{"formula": "C40 TaSi2", "sg": "P6422", "case": "(0001) surface, 6.6 Å film", "xc": "revPBE", "electronic density of states near the Fermi level (within about 0.2 eV) [states/eV per atom]": 0.825}
{"formula": "ordered CdS0.5Se0.5(11-20) surface", "sg": "P3m1, No. 156", "case": "thickness t = 8.4 Å", "xc": "HSE06@PBE", "VBM depth below vacuum [eV]": 6.57}
{"formula": "LaYAlGaO6", "sg": "R3, No. 146", "case": "Zn_Al, 1/4 substitution", "xc": "PBE", "remark": "doubtful: the moment doesn't fit the electron count, so bands are partly filled on this k-mesh", "calculated max. energy gap near EF [eV]": 4.089, "calculated ε(lowest unoccupied) − ε(highest occupied) [eV]": 0.000}
{"formula": "ordered InSe0.5S0.5", "case": "nanosheet", "xc": "optB86b-vdW", "VBM depth below vacuum [eV]": 6.29}
{"formula": "CoAuIn4", "sg": "R-3m, No. 166", "xc": "PBE", "lattice constant a [Å]": 4.535, "cell parameter along the c axis [Å]": 22.51, "density [g/cc]": 8.884, "average nearest-neighbor distance ⟨dNN⟩ [Å]": 2.691, "separation of the closest pair of atoms [Å]": 2.615}
{"formula": "cuprite (Cu2O)", "case": "F_i^{×}, O-rich limit, 24-atom supercell", "xc": "PBE+D3(BJ)", "remark": "doubtful: it includes the strain energy of another functional's geometry", "defect formation enthalpy ΔHf [eV]": -1.69}
{"formula": "ordered W0.5Mo0.5S1.5Se0.5", "sg": "P3m1, No. 156", "case": "Fe_Mo, 1/4 substitution", "xc": "PBE+D3(BJ)", "M_tot per cell [Bohr magnetons]": 2.001, "highest spin magnetic moment among all atomic sites [Bohr magnetons]": 1.797}
{"formula": "AgCuCl2(11-20) surface", "sg": "P3m1, No. 156", "case": "thickness t = 7.9 Å", "xc": "PBE", "average nearest-neighbor distance ⟨dNN⟩ [Å]": 2.342, "height difference between the highest and lowest nuclei in the film [Å]": 6.199, "separation of the closest pair of atoms [Å]": 2.235}
{"formula": "NiAl3(0 1 0) surface", "sg": "C2/m, No. 12", "case": "thickness t = 6.9 Å", "xc": "WC", "electronic density of states near the Fermi level (within about 0.2 eV) [states/eV per atom]": 0.474}
{"formula": "B2 ScRh", "sg": "Pm-3m", "case": "(110) surface, 11.3 Å film", "xc": "rVV10", "WF [eV]": 4.22}
{"formula": "marcasite-type FeSe2", "sg": "Pnnm, No. 58", "xc": "r2SCAN", "remark": "doubtful", "E_f [eV/atom]": -0.31, "measured": "formation enthalpy = -108.7 kJ/mol (298 K)"}
{"formula": "SnSi2Ge3", "sg": "P3m1, No. 156", "case": "Ga_Sn, 1/4 substitution", "xc": "PBE", "electronic density of states near the Fermi level (within about 0.4 eV) [states/eV per atom]": 0.100}
{"formula": "HfSn3Se2S6", "sg": "C2/m", "xc": "r²SCAN+D3(BJ)", "remark": "doubtful", "hole effective mass mh* harmonically averaged over directions [m₀]": 0.561}
{"formula": "TaNbO5(0 1 0) surface", "sg": "P2_1/m, No. 11", "case": "thickness t = 3.8 Å", "xc": "PBEsol", "conduction band minimum below the vacuum level [eV]": 4.01}
{"formula": "CuSn4", "sg": "Ccce, No. 68", "xc": "LDA", "electronic density of states near the Fermi level (within about 0.2 eV) [states/eV per atom]": 0.432}
{"formula": "CsRbAgInBr6", "sg": "F-43m, No. 216", "case": "Mg_Ag, 1/4 substitution", "xc": "PBEsol", "lattice constant a [Å]": 10.90, "mean dopant–neighbour distance over the 6 closest atoms [Å]": 2.657, "relative change in mean atomic volume [%]": 0.478}
{"formula": "HfGeO4(1 0 0) surface", "sg": "Cmmm, No. 65", "case": "thickness t = 6.5 Å", "xc": "PBE", "conduction band minimum below the vacuum level [eV]": 6.54}
{"formula": "HfZrCN", "sg": "R3m", "case": "Pb substituting for Zr, 12.5% Pb", "xc": "r2SCAN", "electronic density of states near the Fermi level (within about 0.4 eV) [states/eV per atom]": 0.227}
{"formula": "TiSnSe4", "sg": "Pmn2_1, No. 31", "xc": "optB88-vdW", "cell volume per atom [Å3/atom]": 25.4}
{"formula": "ZrNbF6", "sg": "Fm-3m, No. 225", "case": "V_F^{×}, 32-atom supercell", "xc": "PBE", "remark": "doubtful", "electronic density of states near the Fermi level (within about 0.4 eV) [states/eV per atom]": 0.893}
{"formula": "GeSi3", "sg": "R3m", "case": "(11-20) surface, 3.9 Å film, hydrogen-capped", "xc": "PBE", "VBM depth below vacuum [eV]": 5.09}
{"formula": "ordered Hf0.5Ti0.5NBr0.5Cl0.5", "sg": "Pm, No. 6", "xc": "PBE+D3(BJ)", "energy of mixing ΔE_mix (reference states: HfTiN2Cl2 and HfTiN2Br2, both in space group P21/m) [meV/atom]": 1.583}
{"formula": "ordered Hg0.25Mg0.75S0.5Se0.5", "sg": "P1, No. 1", "xc": "PBE", "lattice constant a [Å]": 4.197, "b [Å]": 7.231, "cell parameter along the c axis [Å]": 7.219, "density [g/cc]": 3.988, "average nearest-neighbor distance ⟨dNN⟩ [Å]": 2.511, "mean Mg–neighbor distance (4 nearest neighbors) [Å]": 2.533}
{"formula": "AlB2N3", "sg": "Amm2, No. 38", "xc": "rVV10", "remark": "doubtful: the cell and its end members may not have kept one structure", "energy of mixing ΔE_mix (reference states: BN and AlN, both in space group P-6m2) [meV/atom]": 129.0}
{"formula": "ordered Mg0.25Zn0.75O(0 1 0) surface", "sg": "Cm, No. 8", "case": "thickness t = 6.5 Å", "xc": "PBEsol", "conduction band minimum below the vacuum level [eV]": 4.14}
{"formula": "ZrTiNbN3(0 1 0) surface", "sg": "Imm2, No. 44", "case": "thickness t = 6.6 Å", "xc": "PBEsol", "electronic density of states near the Fermi level (within about 0.2 eV) [states/eV per atom]": 0.405}
{"formula": "corundum-type In2O3(0001) surface", "sg": "R-3c, No. 167", "case": "thickness t = 4.9 Å", "xc": "PBE", "VBM depth below vacuum [eV]": 5.62, "measured": "In2O3 (Ia-3): ionisation energy = 8.15 eV"}
{"formula": "ordered Y2In2Al0.5Ga0.5N5", "sg": "P2/m, No. 10", "xc": "PBEsol", "density [g/cc]": 6.986, "average nearest-neighbor distance ⟨dNN⟩ [Å]": 2.296, "lattice constant a [Å]": 5.746, "b [Å]": 3.319, "cell parameter along the c axis [Å]": 13.25, "lattice angle β of the conventional cell [degrees]": 98.27}
{"formula": "MgZnNF(11-20) surface", "sg": "P-6m2, No. 187", "case": "thickness t = 3.5 Å", "xc": "PBEsol+D3", "remark": "doubtful: it includes the strain energy of another functional's geometry", "surface formation energy [J/m^2]": 0.71}
{"formula": "Ti6BGa2", "sg": "P-62m, No. 189", "xc": "PBEsol", "E_f [eV/atom]": -0.47}
{"formula": "Li2GeWO6", "sg": "R-3", "case": "(11-20) surface, 10.1 Å film", "xc": "LDA", "remark": "doubtful: it includes the strain energy of another functional's geometry", "surface formation energy [J/m^2]": 1.49}
{"formula": "C11b WSi2", "xc": "LDA", "lattice constant a [Å]": 3.188, "cell parameter along the c axis [Å]": 7.776, "measured": "a = 3.212, c = 7.835 Å (MoSi2 type)"}